Simulation summary

CuCo [P-6m2], (11-20) surface plane, 8.6 Å film
functional: RPBE
remark: doubtful
DOS spin polarization near E$_{F}$: -64.54 %

MnS2 [Pa-3]
functional: LDA
DOS spin polarization near E$_{F}$: -95.95 %
largest local magnetic moment (spin contribution): 1.247 μB
lab value: MnS2 (pyrite, Pa-3): ordered moment 5 μB (for Mn)